{"compound": "La3MoC3", "space_group": "P63/m", "method": "Meep, on r2SCAN", "wire-grid extinction ratio at 193 nm [dB]": 22.5, "wire-grid transmittance at 193 nm [%]": 27}
{"compound": "monoclinic Rb₂KCd₇TlIn₃Sb₁₃", "space_group": "Cm", "method": "r2SCAN+rVV10", "shear modulus [GPa]": 19, "Young's modulus [GPa]": 49}